Computed values

With transition-state theory on HSE06-D3(BJ)//r2SCAN+rVV10, we obtain for the etch step (*Si)3SiH + H2O(g) → (*Si)2SiH(OH) + *SiH (H2O breaking the Si-Si back bond) on Si(111) terminated with one H per outermost Si atom (surface unit cell of 1.15 nm²) (remark: r2SCAN+rVV10 missed its lab check on barriers) a log10 of the rate of crossing the barrier in s⁻¹ (from the gas at 1 Torr, per free site, 25 °C) of -26.2, a log10 of the rate of crossing the barrier in s⁻¹ (from the gas at 1 Torr, per free site, 250 °C) of -13.9 and a log10 of the rate of crossing the barrier in s⁻¹ (from the gas at 1 Torr, per free site, 600 °C) of -7.2.